First-principles data

With r²SCAN, we obtain for a Mo-for-Cr substitution (MoCr) in hafnium chromium arsenide (HfCrAs) [P31m] (1 in every 9 substituted) (remark: doubtful: it includes the strain energy of another functional's geometry) a substitution energy of -0.4 eV.
With HSE06, we obtain for a neutral Cs vacancy in CsGdS2 [P63/mmc] (32-atom cell) (remark: doubtful: the k-mesh, or the interpolation on it, may be too coarse) a calculated widest band gap in the vicinity of the Fermi level of 2.747 eV.
Calculations on the (010) face of strontium silver germanide (Sr2AgGe2) [C2/m] (9.3 Å thick film) with r²SCAN yield a specific surface energy of 0.9 J/m^2.
With r²SCAN, we obtain for gold antimonide (Au3Sb2) [Ibam] a unit-cell parameter a of 6.695 Å, a lattice parameter b of 11.42 Å, a lattice constant c of 5.895 Å, a mass per unit volume of 12.29 g/cm³, an average distance from each atom to its closest neighbor of 2.757 Å and a shortest interatomic contact of 2.725 Å.
Calculations on a neutral vanadium self-interstitial in magnesium scandium vanadium oxide (MgSc2VO6) [P1] (30 atoms per supercell) with PBEsol0 yield a calculated widest band gap in the vicinity of the Fermi level of 3.310 eV, a calculated energy of the lowest unoccupied state relative to the highest occupied state of 3.310 eV, a cell spin magnetic moment of 6 μB and a highest spin magnetic moment among all atomic sites of 1.599 μB.
With MACE-MPA-0 (machine-learned potential), we obtain for SrLa2 intermetallic [I4/mmm] a C44 of 17.39 GPa, a Poisson's ratio from the Hill-averaged bulk and shear moduli of 0.225, an isotropic aggregate VP of 3.003 km s⁻¹, a speed of sound (shear waves, polycrystal) of 1.789 km s⁻¹ and an elastic Debye temperature θD of 169.7 K.
Calculations on the (11-20) face of B2PSb [R3m] (6.9 Å thick film) with rSCAN (remark: doubtful: it includes the strain energy of another functional's geometry) yield a specific surface energy of 1.2 J/m^2.
Calculations on a neutral In vacancy (VIn) (site 3 of 5) in indium aluminum antimonide (In5Al2Sb7) [P1] (42 atoms per supercell) with r²SCAN yield an avg. 1NN radial relaxation around the defect (+ outward, − inward) of -0.322 Å and a maximum change in position of a host atom of 0.415 Å.